First-principles data

According to r2SCAN, C at the Mo Σ3 (112) symmetric tilt GB with [1-10] tilt axis (bcc) (1 solute atom per 0.73 nm²) (remark: only its sign was checked against measurements) has a Rice-Wang embrittlement energy per solute atom, signed negative for embrittlers and positive for cohesion enhancers, solute at its lowest-energy site on either fracture surface of -0.26 eV and a segregation-induced change in ideal work of fracture per unit area, solute at its most stable site on either fracture surface of -0.06 J/m2.

At the RPBE level, Ge at the fcc Cu Σ9 (221)[1-10] symmetric tilt GB (1 solute atom per 0.77 nm²) (remark: only its sign in r2SCAN was checked against measurements) shows a Rice-Wang embrittlement energy per solute atom, signed negative for embrittlers and positive for cohesion enhancers, solute at its lowest-energy site on either fracture surface of -0.49 eV.